Calculated properties

AgTi3 in #223 / rVV10 / calculated band gap 0.0 eV
Cd2STe in P3m1 / B3LYP / calculated band gap 1.3 eV
Bi3SbTe6 in #160, -1.5% biaxial strain in the (0001) plane, other dimensions held / HSE03 / calculated band gap 0.6 eV
GaLu2O6Sc in #187, +4.5% uniaxial strain along [1-100] / r2SCANh / calculated band gap 4.4 eV
I3NTl6 in #225 / LAK / calculated band gap 0.0 eV
As2Mg4Te in #123, on the lattice of Mg4As2Se / PBE+D4 / calculated band gap 0.0 eV
ReTe4Ti in #187, at 4 GPa / PBE / calculated band gap 0.0 eV
delafossite AgN2Ta, -0.5% biaxial strain in the (11-20) plane / PBEsol / calculated band gap 0.7 eV